DFT results

Calculations on the Li–Fe complex (Li_i–Fe_Ga) in hexagonal gallium nitride (charge +1, spin 5/2, about Cs symmetry, nucleus: Ga with 4 N at 1.94 to 1.95 Å, 3.2 Å from the atom with the most spin, mean of 2 alike) with HSE (remark: the isotropic part lacks core polarization) yield a smallest-magnitude principal value of the ⁶⁹Ga hyperfine tensor of 4.94 MHz, a gallium-69 hyperfine parameter along the principal axis of second-strongest coupling of 5.70 MHz and a gallium-69 hyperfine parameter along the principal axis of strongest coupling of 8.23 MHz.